First-principles data

Mg2Pt (I4/mcm), dilute Mn solute | r2SCAN (remark: it replaces Mg; with a chemical potential of -0.34 eV for the replaced atom) | heat of solution from its element: 0.23 eV
CoNiSi4 (P4/mmm), dilute Ga solute | r2SCAN (remark: it replaces Si; with a chemical potential of -0.32 eV for the replaced atom) | heat of solution from its element: 0.05 eV
Cr2As (P-62m), dilute Mg solute | r2SCAN (remark: it replaces Cr; with a chemical potential of 0.0 eV for the replaced atom) | heat of solution from its element: -0.48 eV
cubic perovskite SrNbO3 (Pm-3m), dilute Ir solute | r2SCAN (remark: it replaces O; with a chemical potential of -4.64 eV for the replaced atom) | heat of solution from its element: 3.91 eV
ZrCuSiP (P4/nmm), dilute Sb solute | r2SCAN (remark: it replaces Si; with a chemical potential of 0.0 eV for the replaced atom) | heat of solution from its element: 1.02 eV
CaGa4 (C2/m), dilute Hf solute | r2SCAN (remark: it replaces Ga; with a chemical potential of -0.17 eV for the replaced atom) | heat of solution from its element: 0.39 eV
La2Rh3Sn5 (Ibam), dilute Al solute | r2SCAN (remark: it replaces Sn; with a chemical potential of -0.45 eV for the replaced atom) | heat of solution from its element: -0.64 eV
oP10-chromium tetraboride, dilute Cu solute | r2SCAN (remark: it replaces Cr; with a chemical potential of -1.36 eV for the replaced atom) | heat of solution from its element: 2.77 eV
TiRe (Pm-3m), dilute Mn solute | r2SCAN (remark: it replaces Re; with a chemical potential of -0.52 eV for the replaced atom) | heat of solution from its element: -0.20 eV
cementite-type Cr3C, dilute scandium dopant on a chromium site (Sc_{Cr}) | r2SCAN (remark: with a chemical potential of 0.0 eV for the replaced atom) | heat of solution from its element: 0.29 eV
titanium trialuminide (I4/mmm), dilute Co solute | r2SCAN (remark: it replaces Al; with a chemical potential of -0.34 eV for the replaced atom) | heat of solution from its element: -0.08 eV
alpha-bismuth, dilute Zr solute | r²SCAN+rVV10 (remark: it replaces Bi) | heat of solution from its element: 0.65 eV | heat of solution at saturation: 1.81 eV | change of volume: -15.6 Å³ per solute atom